Simulation summary

Compound	System	Method	Remark	Result
α-quartz SiO2(0001) with 9.7 geminal OH groups per nm²	etch step (*O)2Si(OH)2 + HF(g) + NH3(g) → (*O)2SiF(OH) + H2O(g) + NH3(g) (HF replacing OH, with NH3 as the proton's relay), 1.44 nm² slab cell	r²SCAN+rVV10	this method missed its lab check on barriers; a barrierless path may exist; a higher saddle may lie on the way; the saddle covers only a later part of the step; the saddle may be that of another motion	activation barrier relative to the adsorbed state 0.80 eV; transition-state energy relative to the separated reactants -0.63 eV; max_(i<j) (E_j − E_i) along the reaction path, including desorption 1.32 eV
otherwise clean GaAs(110)	reaction AsH2C(CH3)3(g) + Cl* → AsHC(CH3)3* + HCl(g) (exchange with a surface group; the molecule's H atom bonds to the surface group's Cl atom, and the rest of the molecule stays on the surface) at a surface Ga atom, a neighbouring As bears H, 1.35 nm² cell	RPBE//r²SCAN+rVV10	not checked against measurements; no saddle was found	activation barrier relative to the adsorbed state 1.20 eV
H/Si(111) at a coverage of one H on every top-layer Si atom	etch step (*Si)3SiBr + HCl(g) → (*Si)2SiBrCl + *SiH (HCl breaking the Si-Si back bond), A_cell = 1.15 nm²	HSE06-D3(BJ)//r²SCAN+rVV10	r2SCAN+rVV10 missed its lab check on barriers; a higher saddle may lie on the way; a lower path may exist; other bonds change too	activation barrier relative to the adsorbed reactants 2.20 eV; transition-state energy relative to the separated reactants 1.98 eV; reverse barrier height (from an intermediate state) 1.89 eV
hydrogen-passivated (2×1) reconstruction of the germanium (001) surface, outside the reaction site	reaction BCl2* + H* → BCl* + HCl(g) (elimination from an adsorbed fragment; the group's Cl leaves with the other site's H, and its B atom bonds to that site) at the two atoms of one dimer (Ge-BCl2 and Ge-H), in-plane supercell area 2.56 nm²	r²SCAN+rVV10	not checked against measurements	energy barrier 2.40 eV